First-principles data

When PbGe in Imm2 is calculated with r²SCAN (remark: without LO-TO splitting), the top zone-centre optical mode is 227 cm-1.
We ran PET-OMat-S (machine-learned potential) on Y2CoRu3P4 in C222 and found that its GH is 88.17 GPa, its aggregate Young's modulus Y (VRH) is 222.3 GPa, its highest zone-center phonon frequency of the computed cell is 404.6 cm-1, its ΔE_mix vs. I4/mmm YCo2P2 and I4/mmm YRu2P2 is 27.18 meV per atom, its Poisson's ratio (Voigt–Reuss–Hill average) is 0.261 and its longitudinal wave speed cL in a polycrystal is 6.134 km/s.